Formula; Case; Method; Result
gaseous In(NH3); name: ammineindium; ωB97M-V//ωB97X-D3(BJ); "In 5p character of the orbital vacated on vertical ionization 94 %; weight of the vertical-ionisation hole orbital outside the span of the occupied free-atom shells 6 %; r_rms (ionized orbital, vertical ionization) 2.2 Å"
gaseous InH(NEtMe); name: (ethylmethylamido)hydridoindium; ωB97M-V//ωB97X-D3(BJ); "In 5p character of the orbital vacated on vertical ionization 40 %; In 5s character of the orbital vacated on vertical ionization 29 %; H 1s character of the orbital vacated on vertical ionization 15 %; N 2p character of the orbital vacated on vertical ionization 6 %; weight of the vertical-ionisation hole orbital outside the span of the occupied free-atom shells 7 %; r_rms (ionized orbital, vertical ionization) 1.9 Å"
gaseous InMe(NHMe); name: methyl(methylamido)indium; ωB97M-V//ωB97X-D3(BJ); "In 5p character of the orbital vacated on vertical ionization 35 %; In 5s character of the orbital vacated on vertical ionization 31 %; C 2p character of the orbital vacated on vertical ionization 17 %; N 2p character of the orbital vacated on vertical ionization 4 %; weight of the vertical-ionisation hole orbital outside the span of the occupied free-atom shells 6 %; r_rms (ionized orbital, vertical ionization) 1.9 Å"